DFT results

We ran HSE06+BSE on tetragonal CH4N2Se (P-42_1m, no. 113) (under biaxial strain of +1% in the (001) plane) and found that its binding energy E_bind of the lowest momentum-direct exciton is 2.264 eV and its lowest bright exciton energy is 3.390 eV.
When monoclinic AuK2LiTe2 (C2/m, no. 12) is calculated with HSE06+BSE, the binding energy E_bind of the lowest momentum-direct exciton is 0.659 eV.
We ran HSE06+BSE on monoclinic O8S2Zr (C2/m, no. 12) and found that its binding energy E_bind of the lowest momentum-direct exciton is 1.791 eV, its lowest bright exciton energy is 4.402 eV, its strong-absorption onset (α = 10 μm⁻¹) is 4.289 eV, its optical reflectivity at a wavelength of 589 nm is 8.605 % and its refractive index at a wavelength of 589 nm is 1.830.
When LaYO3 (R-3) is calculated with HSE06+BSE (remark: doubtful), the binding energy E_bind of the lowest momentum-direct exciton is 0.672 eV, the lowest bright exciton energy is 5.283 eV and the refractive index at 589 nm including excitonic effects is 2.081.
We ran HSE06+BSE on tetragonal pentaerythritol (C5H12O4) (at 6 GPa) and found that its binding energy E_bind of the lowest momentum-direct exciton is 1.139 eV, its lowest bright exciton energy is 6.083 eV and its refractive index at 589 nm including excitonic effects is 1.703.
When cubic F6MgRb2Zn (Fm-3m, no. 225) is calculated with HSE06+BSE, the binding energy E_bind of the lowest momentum-direct exciton is 2.198 eV and the refractive index at 589 nm including excitonic effects is 1.556.
We ran HSE06+BSE on CO2-III (Cmce, no. 64) (-2.4% uniaxial deformation along [100]) and found that its binding energy E_bind of the lowest momentum-direct exciton is 4.893 eV and its refractive index at 589 nm including excitonic effects is 1.506. Experiment gives unstrained CO2 (cubic) a refractive index of 1.4 (at 589 nm, solid CO2).
We ran HSE06+BSE on cubic AsK3S4 (I-43m, no. 217) (with the lattice vectors of Rb3AsS4) and found that its binding energy E_bind of the lowest momentum-direct exciton is 1.460 eV and its lowest bright exciton energy is 2.703 eV.
We ran HSE06+BSE on C3H9ClGe (P21/m) (on the lattice of C3H9ClSi) and found that its binding energy E_bind of the lowest momentum-direct exciton is 1.908 eV, its lowest bright exciton energy is 4.951 eV and its refractive index at 589 nm including excitonic effects is 1.737.
We ran HSE06+BSE on tetragonal CHN (I4mm, no. 107) and found that its binding energy E_bind of the lowest momentum-direct exciton is 4.711 eV, its lowest bright exciton energy is 5.003 eV and its refractive index at 589 nm including excitonic effects is 1.597.
When K2NaLaF6 (I4/m) (-1.5% biaxial strain in the (001) plane) is calculated with HSE06+BSE (remark: doubtful), the binding energy E_bind of the lowest momentum-direct exciton is 2.801 eV, the lowest bright exciton energy is 6.513 eV and the refractive index at 589 nm including excitonic effects is 1.482.
When cubic O8TiZr3 (P-43m, no. 215) ((001) plane strained biaxially by +2.4%, remaining dimensions unchanged) is calculated with HSE06+BSE, the binding energy E_bind of the lowest momentum-direct exciton is 0.583 eV, the lowest bright exciton energy is 4.497 eV and the refractive index at 589 nm including excitonic effects is 2.363.
When LiNbO3-type ZnTiO3 (R3c) (+0.75% shear strain between [0001] and [1-100]) is calculated with HSE06+BSE, the binding energy E_bind of the lowest momentum-direct exciton is 0.458 eV and the refractive index at 589 nm including excitonic effects is 2.440.
When monoclinic ClH3LiN (P2_1, no. 4) is calculated with HSE06+BSE, the binding energy E_bind of the lowest momentum-direct exciton is 1.194 eV, the lowest bright exciton energy is 5.388 eV and the refractive index at 589 nm including excitonic effects is 1.712.
We ran HSE06+BSE on orthorhombic Ca2MnO3 (Immm, no. 71) and found that its binding energy E_bind of the lowest momentum-direct exciton is 0.689 eV, its optical reflectivity at a wavelength of 589 nm is 10.26 % and its refractive index at a wavelength of 589 nm is 1.942.
We ran HSE06+BSE on tetragonal BeO (P4_2/mnm, no. 136) and found that its binding energy E_bind of the lowest momentum-direct exciton is 0.744 eV and its refractive index at 589 nm including excitonic effects is 1.753. Experimentally, BeO (bromellite (wurtzite type), P63mc) has a refractive index of 1.719 (at 589 nm). Experimentally, BeO (wurtzite, P63mc) has an exciton binding energy of 175 meV.